[r2SCAN with spin–orbit coupling] In7GaO12 in C2/c, electrons: S (300 K, doping 1e+18 cm⁻³) = -293 μV K⁻¹, S (300 K, doping 1e+19 cm⁻³) = -120 μV K⁻¹, S (300 K, doping 1e+20 cm⁻³) = -31 μV K⁻¹
[r2SCAN with spin–orbit coupling] Ti₃PbO₇ in P2₁/m, electron transport: S (600 K, doping 1e+18 cm⁻³) = -758 μV K⁻¹, S (600 K, doping 1e+19 cm⁻³) = -560 μV K⁻¹, S (600 K, doping 1e+20 cm⁻³) = -362 μV K⁻¹, S (600 K, doping 1e+21 cm⁻³) = -165 μV K⁻¹
[r2SCAN+rVV10] ordered Bi₂Se₁.₅S₁.₅ in Pmc2₁: E_f = -0.44 eV per atom
[r2SCAN meta-GGA] KZnP in P63/mmc, at 300 K: phonon frequency at 50% of cumulative κ_lat (grain size 100 nm) = 88 1/cm, phonon frequency at 90% of cumulative κ_lat (grain size 100 nm) = 164 1/cm
[r2SCAN with spin–orbit coupling] lithium orthothioborate (Li₃BS₃) in Pnma, free holes: maximum S²σ/τ at 300 K = 16 ×10¹⁰ W/(m K² s), maximum S²σ/τ at 600 K = 28 ×10¹⁰ W/(m K² s), maximum S²σ/τ at 900 K = 31 ×10¹⁰ W/(m K² s)
[r2SCAN meta-GGA] Sc2IrO6 in P42/mnm, at 300 K: frequency below which phonons contribute 50% of κL = 73 1/cm, frequency below which phonons contribute 90% of κL = 155 1/cm
[r2SCAN meta-GGA] In₆AsO₁₂ in R-3 (remark: may be too low, without LO-TO splitting): maximum phonon frequency = 670 1/cm
[r2SCAN meta-GGA] magnesium chromate (MgCrO₄) in Cmcm, for T = 300 K: intragrain lattice thermal conductivity along a for a grain size of 100 nm = 9.8 W m-1 K-1, lattice thermal conductivity along the b axis within a single 100 nm grain = 5.9 W m-1 K-1, lattice contribution to the thermal conductivity along c within one grain of size 100 nm = 5.6 W m-1 K-1
[r2SCAN meta-GGA] Ca2AlTaO6 in P21/c, at 300 K: frequency below which phonons contribute 50% of κL = 80 1/cm, frequency below which phonons contribute 90% of κL = 304 1/cm
[r2SCAN+rVV10] ordered W₀.₅Mo₀.₅Te₀.₅Se₀.₅S in P3m1: mean on-site interatomic force constant (IFC) for W = 342 N/m, mean on-site interatomic force constant (IFC) for Mo = 355 N/m, mean on-site interatomic force constant (IFC) for Te = 201 N/m, mean on-site interatomic force constant (IFC) for Se = 192 N/m, mean on-site interatomic force constant (IFC) for S = 196 N/m
[r2SCAN meta-GGA] ZrGe2O6 in C2/c: mean on-site interatomic force constant (IFC) for Zr = 400 N/m, mean on-site interatomic force constant (IFC) for Ge = 593 N/m, mean on-site interatomic force constant (IFC) for O = 281 N/m
[r2SCAN meta-GGA] Ba2TeO5 in C2 (remark: signs depend on the cell's orientation): second-order nonlinear coefficient d22 = 0.90 pm/V, second-order nonlinear coefficient d16 = 0.58 pm/V, second-order nonlinear coefficient d23 = 0.54 pm/V, second-order nonlinear coefficient d14 = 0.54 pm/V